{"formula": "otherwise H-passivated (110) surface of Si", "case": "band of the bend of SiH bonded to three Si (4 modes per cell) at the reacting site after the step Cl* + H* → HCl(g) (at two bonded surface atoms (Ge-Cl and Ge-H)), cell area 1.3 nm²", "xc": "rev-vdW-DF2", "remark": "not checked against measurements; the product may have lower forms", "IR band intensity per simulation cell (electric field along the surface normal) [km/mol]": 1.7}
{"formula": "cyclo[CCH2CH2CHCCHCH2CH] surface species on iridium (111)", "xc": "rev-vdW-DF2", "remark": "this method missed its lab check", "formation energy referenced to gas-phase CH4 and H2 [eV]": 6.33}